Calculated properties

DD-PBE0 on HSE06 geometries predicts that the (Be_Al–Be_Al) defect complex in AlN (charge -1, spin 1/2, about Cs symmetry, nucleus: N with 1 Be at 1.73 Å and 3 Al at 1.88 to 1.90 Å, 3.29 Å from the atom with the most spin, mean of 2 alike) has an isotropic ¹⁴N hyperfine coupling a of 2.08 MHz, an axial ¹⁴N hyperfine coupling b (A∥ = a + 2b) of 1.11 MHz, a quadrupole coupling eQVzz/h of ¹⁴N of -0.36 MHz and a net spin on the atom (in its Voronoi cell) of 0.018 electrons.